{"formula": "amorphous Ga-Zn mixed oxide with a molar Ga-to-Zn ratio of 2:1", "case": "Ga atom (with a share of the trapped electrons; neighbours O at 1.83, 1.86 and 1.91 Å; nearest metal Ga at 2.63 Å; 1.59 Å from the defect) at an O vacancy (charge 0; the missing O was bonded to 3 Ga; nearest metals Ga at 1.4 Å, Ga at 1.6 Å, Ga at 2.0 Å, Zn at 3.4 Å and Ga at 3.5 Å)", "xc": "r2SCAN meta-GGA", "remark": "not checked against measurements; a learned potential made the glass; with the core hole its sign may differ", "initial-state Ga 1s binding-energy shift (relative to its element's mean in the defect-free film) [eV]": -0.04, "initial-state Ga 1s binding-energy shift (relative to the same atom without the defect) [eV]": 0.35}
{"formula": "H-terminated Si(110) (apart from the reaction site)", "case": "band of the bend of SiH bonded to three Si (8 modes per cell) beside the reacting site before the step BCl3(g) → BCl2* + Cl* (at two bonded surface atoms (bare Si and bare Si)), simulation cell of 1.3 nm²", "xc": "GGA-PBEsol", "remark": "not checked against measurements", "infrared intensity (per cell, field normal to the surface) [km/mol]": 3.2}